HSE06 on r2SCAN geometries run on amorphous In-Ga-Zn oxide (In:Ga:Zn = 1:3:6), O atom (bonded to 2 Ga and 1 Zn; to 1 In, 2 Ga and 1 Zn without the defect; 3.60 Å from the defect) at interstitial H (charge +1; as a hydroxyl; nearest metals Ga at 2.3 Å, Zn at 2.5 Å, In at 2.6 Å, In at 2.9 Å and Ga at 2.9 Å) (remark: such values missed their lab check; a learned potential made the glass) finished: ¹⁷O quadrupole coupling C_Q (eQV_zz/h) = 4.65 MHz
r2SCAN+rVV10 run on adsorbed RuO₄ on a bare monoclinic WO₃ (001) surface, adsorbed without dissociation, 0.92/nm² (remark: not checked against measurements) finished: adsorption energy E_ads (negative = exothermic) = -0.86 eV